{"compound": "tetragonal ordered AlAs0.5P0.5", "space_group": "P-4m2, #115", "method": "DFT-r2SCAN", "phonon frequency ω of the mode with the highest Raman intensity [1/cm]": 405, "percentage of the total Raman spectral area in the strongest line": 37, "Raman efficiency of the strongest peak [×10⁻⁹ per cm per sr]": 190, "total Raman scattering efficiency S [×10⁻⁹ per cm per sr]": 520, "mean ε∞": 7.75}
{"compound": "hexagonal NdPt5", "space_group": "P6/mmm, #191", "method": "DFT-r2SCAN", "phonon frequency ω of the mode with the highest Raman intensity [1/cm]": 98}
{"compound": "monoclinic Ba3Bi2(PO4)4", "space_group": "C2/c, #15", "method": "DFT-r2SCAN", "phonon frequency ω of the mode with the highest Raman intensity [1/cm]": 287, "percentage of the total Raman spectral area in the strongest line": 27, "Raman efficiency of the strongest peak [×10⁻⁹ per cm per sr]": 140, "total Raman scattering efficiency S [×10⁻⁹ per cm per sr]": 540, "mean ε∞": 3.24}
{"compound": "cubic hafnium vanadate", "space_group": "Pa-3, #205", "method": "DFT-r2SCAN", "phonon frequency ω of the mode with the highest Raman intensity [1/cm]": 818, "percentage of the total Raman spectral area in the strongest line": 45, "Raman efficiency of the strongest peak [×10⁻⁹ per cm per sr]": 690, "total Raman scattering efficiency S [×10⁻⁹ per cm per sr]": 1600, "mean ε∞": 3.77}